Simulation summary

Ta<sub>4</sub>Nb<sub>3</sub>V in P4/mmm, #123 by DFT (r2SCAN) -> ΔE<sub>f</sub> 0.01 eV/atom
La<sub>12</sub>Sn<sub>5</sub>S<sub>28</sub> in P1, #1, (100) surface by r²SCAN+rVV10 -> γ<sub>surf</sub> 0.72 J/m²